First-principles data

Calculations on RuCoSrGe2 in I-4m2 with DFT (r2SCAN) yield a DOS within ~0.2 eV of EF of 0.498 states/eV per atom.
Calculations on Au2PtY(100) in I4/mmm (4.1 Å slab) with DFT (PBEsol) (remark: doubtful) yield a DOS within ~0.2 eV of EF of 0.572 states/eV per atom.
With DFT (PBEsol), we obtain for the (10-10) surface of BaLa3 in R-3m (10.8 Å film) a DOS within ~0.2 eV of EF of 1.754 states/eV per atom.
With DFT (r2SCAN), we obtain for SnCdPb2Te4 in P4mm a DOS within ~0.2 eV of EF of 0.064 states/eV per atom.